Computed values

## In6PAsSb4 (P1, triclinic), Sn_Sb (site 3 of 4), 1/8 substitution
DFT (r2SCAN) results
a-axis lattice constant: 4.416 Å
unit cell dimension b: 7.448 Å
lattice constant c: 11.98 Å
average distance from the dopant site to its 4 nearest neighbors: 2.801 Å
change in cell volume per atom: -0.302 %

## CaRh3O4 (Pm-3n, cubic), B_O, 1/16 substitution
DFT (r2SCAN) results
a-axis lattice constant: 5.704 Å
average distance from the dopant site to its 3 nearest neighbors: 1.909 Å
change in cell volume per atom: 1.141 %

## SrLaCu2Sb2 (P-3m1, trigonal), K_La, 1/4 substitution
DFT (r2SCAN) results
a-axis lattice constant: 4.476 Å
lattice constant c: 8.887 Å
average distance from the dopant site to its 12 nearest neighbors: 3.371 Å
change in cell volume per atom: 0.848 %

## Mg2BiPO6 (Cmcm, orthorhombic)
hybrid DFT (HSE06) results
theoretical widest gap in the density of states around EF: 5.091 eV
theoretical highest occupied to lowest unoccupied eigenvalue gap: 5.091 eV

## TiPt5P (P4/mmm, tetragonal), Zr_Ti, 1/4 substitution
r²SCAN+SOC results
density of states N(E) averaged over approximately EF ± 0.4 eV: 0.535 states/eV per atom

## La2Cu2Ga (P4/mbm, tetragonal), In_Ga, 1/6 substitution
r²SCAN+SOC results
density of states N(E) averaged over approximately EF ± 0.4 eV: 0.685 states/eV per atom

## Li2SeI6 (R-3, rhombohedral), two-dimensional (2D) nanosheet, 2-layer slab
HSE06+D3 results
ionization potential (IP): 7.0 eV

## BaInAs (Pnma)
SevenNet-0 (machine-learned potential) results
bulk modulus B: 28 GPa

## Ti2GeO6 (P42/mnm, tetragonal), (001) surface plane, t_film = 4.4 Å
LDA+U results
remark: doubtful: it includes the strain energy of another functional's geometry
surface energy σ: 2.7 J m⁻²

## RhPtNiAl3 (P4mm), Cd substituting for Al (next to 6 Al, 4 Pt and 4 Rh), 1 in 12
DFT (r2SCAN) results
density of states N(E) averaged over approximately EF ± 0.4 eV: 0.357 states/eV per atom

## Cs2RbCr3Se6 (Cm, monoclinic)
DFT (PBEsol) results
bulk modulus B: 48 GPa

## InRhCu10 (Cm, monoclinic)
PET-OMAD-S (machine-learned potential) results
transverse acoustic velocity vT in polycrystalline form: 2.190 km/s
elastic Debye temperature θD: 317.8 K